Task: estimate the r2SCAN result for Au<sub>3</sub>Al in No. 59.
Answer: zz component of the Al electric-field-gradient tensor in its principal axis system -1.28 ×10²¹ V/m², EFG asymmetry (Al) 0.63, size of the Al NMR quadrupolar coupling C<sub>Q</sub> 4.53 MHz and maximum aluminum nuclear quadrupole resonance (NQR) frequency 1.28 MHz